Pb2SnHfO6 in R3m, uniaxial strain ε = -3% along [11-20] by PET-MAD-S 1.6 (machine-learned potential) → volume 13.9 Å³/atom
Mg2SnSiN4 in I-4, at 4 GPa by PBEsol → volume 11.9 Å³/atom
Mg2PbSbBr3 in P4/mmm, under an applied pressure of 2 GPa by LDA → volume 27.1 Å³/atom
HfZrRe2Si2 in Pm by SevenNet-0 (machine-learned potential) (remark: without LO-TO splitting) → top optical phonon 434 cm-1